Computed values

We ran LDA on r²SCAN+rVV10 geometries on Al(Hf) substitutional point defect at the 180° domain wall with (010) wall plane in FE orthorhombic Pca2_1 Hf0.5Zr0.5O2 (with the tetragonal pattern kept and the polar layers in register, cations ordered in planes that alternate along c, at -2% biaxial strain across the polar axis, charge -1, defect at (0, 0, 0) of the non-polar parent's cell, one defect per 53 Å² of wall, wall moving with oxygen staying in its cation tetrahedron) (remark: not checked against measurements; the periodic cell distorts the wall's potential step; a lower state, in which the wall leaves or distant rows reverse, isn't counted; corrected for a drift in the clean cell's energy; uncorrected for its images' field, which can attract the wall) and found that its energy barrier for the DW to step through the point defect, easy direction of motion is 0.192 eV and its barrier to the wall stepping through the defect in the less favourable direction is 0.412 eV.

We ran r²SCAN on r²SCAN+rVV10 geometries on Al in place of Zr at the 180° domain wall on (010) in polar orthorhombic (Pca21) ZrO2 (with the tetragonal pattern reversed and the polar layers in register, which is locally Pbca, charge -1, defect at (0, 0, 0) of the non-polar parent's cell, one defect per 54 Å² of wall, wall moving with oxygen crossing the cation plane) (remark: not checked against measurements; uncorrected for its images' field, which can attract the wall) and found that its energy barrier for the DW to step through the point defect, easy direction of motion is 0.521 eV, its barrier to the wall stepping through the defect in the less favourable direction is 0.776 eV, its overall barrier to wall passage through the defect, lower-barrier direction is 0.932 eV and its overall barrier to wall passage through the defect, higher-barrier direction is 0.949 eV.

We ran LDA on r²SCAN+rVV10 geometries on Hf(Zr) substitutional point defect at the 180° domain wall with (010) wall plane in FE orthorhombic Pca2_1 Hf0.5Zr0.5O2 (tetragonal distortion pattern retained, polar layers in registry, cations ordered in alternating (001) planes, q = 0, defect at fractional coordinates (0.5, 0, 0.5) of the nonpolar parent, 53 Å² of wall per defect, wall migration without O atoms leaving their cation tetrahedra) (remark: not checked against measurements) and found that its energy barrier for the DW to step through the point defect, easy direction of motion is 0.105 eV, its barrier to the wall stepping through the defect in the less favourable direction is 0.138 eV, its overall barrier to wall passage through the defect, lower-barrier direction is 0.137 eV, its overall barrier to wall passage through the defect, higher-barrier direction is 0.138 eV and its DW migration barrier, defect-free, same wall area is 0.080 eV.

We ran HSE06 on r²SCAN+rVV10 geometries on V in place of Nb at the 180° domain wall on (11-20) in R3c LiNbO3 (the Y wall, charge 0, defect at (0, 0, 0) of the non-polar parent's rhombohedral cell, one defect per 82 Å² of wall) (remark: not checked against measurements) and found that its energy barrier for the DW to step through the point defect, easy direction of motion is 0.391 eV, its barrier to the wall stepping through the defect in the less favourable direction is 0.392 eV, its overall barrier to wall passage through the defect, lower-barrier direction is 0.525 eV, its overall barrier to wall passage through the defect, higher-barrier direction is 0.527 eV and its DW migration barrier, defect-free, same wall area is 0.219 eV.

When Sr in place of Hf at the 180° domain wall on (100) in polar orthorhombic (Pca21) Hf0.5Zr0.5O2 (with the tetragonal pattern reversed and the polar layers in register, cations ordered in planes that alternate along c, charge -2, defect at (0, 0, 0) of the non-polar parent's cell, one defect per 51 Å² of wall, wall moving with oxygen crossing the cation plane) is calculated with r²SCAN+rVV10 (remark: not checked against measurements; uncorrected for its images' field, which can attract the wall), the energy barrier for the DW to step through the point defect, easy direction of motion is 0.055 eV, the barrier to the wall stepping through the defect in the less favourable direction is 0.303 eV, the overall barrier to wall passage through the defect, lower-barrier direction is 0.447 eV and the overall barrier to wall passage through the defect, higher-barrier direction is 0.480 eV.

We ran r²SCAN+rVV10 on Ta_Ga substitutional defect at the 180° DW on (10-10) in wz-GaN (zigzag inversion domain boundary (IDB*), charge state q = +2, one defect per 99 Å² of wall, planar wall motion) (remark: not checked against measurements; uncorrected for its images' field, which can attract the wall) and found that its energy barrier for the DW to step through the point defect, easy direction of motion is 2.709 eV, its barrier to the wall stepping through the defect in the less favourable direction is 2.925 eV, its overall barrier to wall passage through the defect, lower-barrier direction is 3.644 eV and its overall barrier to wall passage through the defect, higher-barrier direction is 3.708 eV.

We ran r²SCAN+rVV10 on W in place of Hf at the 180° domain wall on (010) in polar orthorhombic (Pca21) HfO2 (with the tetragonal pattern reversed and the polar layers in register, which is locally Pbca, charge +2, defect at (0, 0, 0) of the non-polar parent's cell, one defect per 53 Å² of wall, wall moving with oxygen crossing the cation plane) (remark: not checked against measurements; uncorrected for its images' field, which can attract the wall) and found that its energy barrier for the DW to step through the point defect, easy direction of motion is 0.976 eV, its barrier to the wall stepping through the defect in the less favourable direction is 0.994 eV, its overall barrier to wall passage through the defect, lower-barrier direction is 1.136 eV and its overall barrier to wall passage through the defect, higher-barrier direction is 1.136 eV.

We ran LDA on r²SCAN+rVV10 geometries on a missing O atom at the (010) 180° domain wall of ferroelectric orthorhombic HfO2 (space group Pca2₁) (DW type: tetragonal pattern conserved with no polar-layer offset, charge: 0, defect position in nonpolar parent cell: (0.25, 0.25, 0.25), site: 4-fold O, DW area per defect: 53 Å², DW motion: O stays in its cation tetrahedron) (remark: not checked against measurements) and found that its energy barrier for the DW to step through the point defect, easy direction of motion is 0.178 eV, its barrier to the wall stepping through the defect in the less favourable direction is 0.248 eV, its overall barrier to wall passage through the defect, lower-barrier direction is 0.265 eV, its overall barrier to wall passage through the defect, higher-barrier direction is 0.267 eV and its DW migration barrier, defect-free, same wall area is 0.191 eV.

We ran HSE06 on r²SCAN+rVV10 geometries on Y(Hf) substitutional point defect at the 180° domain wall with (010) wall plane in FE orthorhombic Pca2_1 Hf0.5Zr0.5O2 (with the tetragonal pattern kept and the polar layers in register, cations ordered in planes that alternate along c, at -2% biaxial strain across the polar axis, charge -1, defect at (0, 0, 0) of the non-polar parent's cell, one defect per 53 Å² of wall, wall moving with oxygen staying in its cation tetrahedron) (remark: not checked against measurements; the periodic cell distorts the wall's potential step; a lower state, in which the wall leaves or distant rows reverse, isn't counted; corrected for a drift in the clean cell's energy; uncorrected for its images' field, which can attract the wall) and found that its energy barrier for the DW to step through the point defect, easy direction of motion is 0.040 eV and its barrier to the wall stepping through the defect in the less favourable direction is 0.292 eV.

We ran PBEsol on r²SCAN+rVV10 geometries on Mg_Ga substitutional defect at the 180° DW on (10-10) in wz-GaN (zigzag inversion domain boundary (IDB*), charge state q = -1, one defect per 197 Å² of wall, planar wall motion) (remark: not checked against measurements; uncorrected for its images' field, which can attract the wall) and found that its energy barrier for the DW to step through the point defect, easy direction of motion is 6.194 eV, its barrier to the wall stepping through the defect in the less favourable direction is 6.377 eV, its overall barrier to wall passage through the defect, lower-barrier direction is 6.523 eV and its overall barrier to wall passage through the defect, higher-barrier direction is 6.523 eV.

We ran r²SCAN+rVV10 on Yb in place of Al at the 180° domain wall on (21-30) in wurtzite AlN (an IDB* with a kink every 2½ cells, whose step moves those kinks, charge 0, one defect per 82 Å² of wall) (remark: not checked against measurements) and found that its energy barrier for the DW to step through the point defect, easy direction of motion is 0.812 eV, its barrier to the wall stepping through the defect in the less favourable direction is 0.839 eV, its overall barrier to wall passage through the defect, lower-barrier direction is 1.151 eV, its overall barrier to wall passage through the defect, higher-barrier direction is 1.165 eV and its DW migration barrier, defect-free, same wall area is 1.025 eV.

When a proton bound to O at the 180° domain wall on (100) in tetragonal PbTiO3 (under SrTiO3 epitaxial constraint on a and b, charge state +1, defect at (0, 0.5, 0.5) in paraelectric-cell coordinates, wall area per defect 65 Å², wall advancing as a flat plane) is calculated with r²SCAN on r²SCAN+rVV10 geometries (remark: not checked against measurements; uncorrected for its images' field, which can attract the wall), the energy barrier for the DW to step through the point defect, easy direction of motion is 0.276 eV, the barrier to the wall stepping through the defect in the less favourable direction is 0.438 eV, the overall barrier to wall passage through the defect, lower-barrier direction is 0.538 eV and the overall barrier to wall passage through the defect, higher-barrier direction is 0.538 eV.